| formula | space group | theory | result |
|---|---|---|---|
| MnNi2LiO4 | P1 | r2SCAN+U | largest atomic magnetic moment 3.46 μB; spontaneous magnetization 0.96 T; lowest energy among non-FM spin configurations, referenced to FM -39 meV per magnetic atom |
| Pd30Sc2Ca8Ge5 | R-3m | r²SCAN | E_f -0.71 eV/atom |
| Be2NaRb3F8 | P-3m1 | HSE06 | calculated electronic band gap 8.86 eV |
| Ru4CeSi4 | I4/mmm | r²SCAN | net magnetic moment μ 0.00 μ_B/atom |
| NiRb2O3 | C2/m | r2SCAN+U | largest atomic magnetic moment 1.93 μB; spontaneous magnetization 0.00 T; lowest energy among non-FM spin configurations, referenced to FM -3 meV per magnetic atom |
| Ir2KAs2 | I4/mmm | r2SCAN+rVV10 | compression modulus 67 GPa |
| ThMnCo2Ni2 | Cmmm | r²SCAN | net magnetic moment μ 1.10 μ_B/atom |
| LuO2H | P21/m | HSE06 | E_f -2.71 eV/atom |